compound  symmetry  case  theory  remark  result
rhombohedral Ga<sub>5</sub>As<sub>2</sub>Sb<sub>3</sub>  R3m  +2% equibiaxial strain in (0001), other strain components zero  SevenNet-l3i5+D3(BJ) (machine-learned potential)  -  energy relative to the unstrained cell 7.874 meV/atom; mean in-plane stress, positive in tension 2.274 GPa
tetragonal Cs<sub>2</sub>BrI  P4/mmm  (001)-plane biaxial strain: -1.5%  PBE  -  energy relative to the unstrained cell 1.834 meV/atom; mean in-plane stress, positive in tension -0.416 GPa
tetragonal manganese oxide (MnO<sub>2</sub>)  P4<sub>2</sub>nm  (001)-plane biaxial strain: -2%  PET-OMat-S+D3(BJ) (machine-learned potential)  -  energy relative to the unstrained cell 8.879 meV/atom; mean in-plane stress, positive in tension -7.625 GPa
rhombohedral cobalt zinc oxide (CoZnO<sub>3</sub>)  R-3  uniaxial [0001] strain of -0.5%  MACE-MPA-0 (machine-learned potential)  -  energy relative to the unstrained cell 0.124 meV/atom; uniaxial stress, positive in tension -0.838 GPa
orthorhombic titanium tin oxide (TiSnO<sub>4</sub>)  Pnc2  uniaxial [010] strain of -1.6%  PET-MAD-S 1.6 (machine-learned potential)  -  energy relative to the unstrained cell 1.440 meV/atom; uniaxial stress, positive in tension -2.567 GPa
orthorhombic Zr<sub>2</sub>PtNi intermetallic  Amm2  +1.5% equibiaxial strain in (001), other strain components zero  PET-OMAD-S (machine-learned potential)  -  energy relative to the unstrained cell 7.873 meV/atom; mean in-plane stress, positive in tension 4.581 GPa
SiO2  P6222  +1% biaxial strain in the (11-20) plane  PBE  -  energy relative to the unstrained cell 1.679 meV/atom; mean in-plane stress, positive in tension 2.020 GPa
tetragonal PtCd<sub>2</sub>Zn intermetallic  P4/mmm  uniaxial [001] strain of -2%  optB88-vdW  doubtful  energy relative to the unstrained cell 3.335 meV/atom
tetragonal Ru<sub>2</sub>Ir<sub>2</sub>Cu<sub>3</sub>Al<sub>7</sub> intermetallic  P4mm  +2.4% equibiaxial strain in (100), other strain components zero  PET-OMAD-S (machine-learned potential)  -  energy relative to the unstrained cell 16.09 meV/atom; mean in-plane stress, positive in tension 7.690 GPa
orthorhombic titanium niobium silicide (TiNbSi<sub>4</sub>)  F222  (100)-plane biaxial strain: +1.5%  MACE-MPA-0 (machine-learned potential)  -  energy relative to the unstrained cell 8.015 meV/atom; mean in-plane stress, positive in tension 5.710 GPa
cubic SrHF  F-43m  (001)-plane biaxial strain: -0.75%  AM05  -  energy relative to the unstrained cell 0.661 meV/atom; mean in-plane stress, positive in tension -0.809 GPa
Nb6AlSb  Pm-3  +1.5% uniaxial strain along [111], other dimensions held  PET-MAD-S 1.6 (machine-learned potential)  -  energy relative to the unstrained cell 2.594 meV/atom; uniaxial stress, positive in tension 3.096 GPa
InGaAlP3  Imm2  +2% biaxial strain in the (001) plane, other dimensions held  PBE  -  energy relative to the unstrained cell 8.588 meV/atom; mean in-plane stress, positive in tension 2.989 GPa
hexagonal potassium niobium selenide (KNbSe<sub>2</sub>)  P6<sub>3</sub>/mmc  -3% equibiaxial strain in (0001), other strain components zero  PET-OMAD-S (machine-learned potential)  -  energy relative to the unstrained cell 20.81 meV/atom; mean in-plane stress, positive in tension -5.274 GPa
orthorhombic niobium molybdenum sulfide (Nb<sub>3</sub>MoS<sub>8</sub>)  Pmm2  uniaxial [001] strain of +1%  rev-vdW-DF2  -  energy relative to the unstrained cell 0.837 meV/atom; uniaxial stress, positive in tension 1.665 GPa
Pt2Cu3Al5  P4/mmm  +0.75% biaxial strain in the (001) plane  PET-OMat-S (machine-learned potential)  -  energy relative to the unstrained cell 0.603 meV/atom; mean in-plane stress, positive in tension 0.941 GPa
rhombohedral AlTlSSe  R3m  +2.25% equibiaxial strain in (0001), other strain components zero  r2SCAN  -  energy relative to the unstrained cell 9.467 meV/atom; mean in-plane stress, positive in tension 2.963 GPa
trigonal yttrium scandium gallium nitride (YScGaN<sub>3</sub>)  P3m1  (0001)-plane biaxial strain: -1.5%  PBE  -  energy relative to the unstrained cell 7.323 meV/atom; mean in-plane stress, positive in tension -6.518 GPa
La2Ti2O7  Cmc21  -1.5% biaxial strain in the (010) plane, other dimensions held  PBEsol  -  energy relative to the unstrained cell 7.837 meV/atom; mean in-plane stress, positive in tension -7.038 GPa
Ta2WCo9  R3m  -0.75% uniaxial strain along [0001]  EAM (force field)  -  energy relative to the unstrained cell 0.547 meV/atom; uniaxial stress, positive in tension -1.928 GPa
MoFeB8  C2/m  -1.5% uniaxial strain along [010]  MACE-MPA-0 (machine-learned potential)  -  energy relative to the unstrained cell 2.230 meV/atom; uniaxial stress, positive in tension -5.991 GPa
cubic magnesium cadmium cobalt oxide (MgCdCo<sub>4</sub>O<sub>8</sub>)  F-43m  (110)-plane biaxial strain: -1.5%  PBE  -  energy relative to the unstrained cell 4.360 meV/atom; mean in-plane stress, positive in tension -4.362 GPa
tetragonal LiBGeO<sub>4</sub>  I-4  +2.4% equibiaxial strain in (001), other strain components zero  PBEsol  -  energy relative to the unstrained cell 6.898 meV/atom; mean in-plane stress, positive in tension 4.366 GPa
orthorhombic AlIn<sub>3</sub>N<sub>3</sub>Sb  Pmm2  +2.4% [100]/[001] shear strain  PET-OMat-S (machine-learned potential)  -  energy relative to the unstrained cell 1.700 meV/atom; shear stress 1.157 GPa